When interstitial H in the near-interface region of the HfO2/GaN(0001) system (interface 2: HfO2 on the (000-1) N-terminated face of GaN, site 2.4 Å into the GaN, bonded to 1 N at q = +1, to 3 Ga at q = -1) is calculated with HSE (remark: one site in one model; a metastable level; this method missed its lab check; includes rebonding), the vertical charge transition level above the GaN VBM (charge 0 → -1) is 2.60 eV, the E_rel (q: 0 → -1, after the vertical transition) is 1.13 eV, the vertical charge transition level above the GaN VBM (charge -1 → 0) is 0.64 eV, the E_rel (q: -1 → 0, after the vertical transition) is 0.83 eV and the ΔQ (0/-1) is 2.8 amu^½ Å.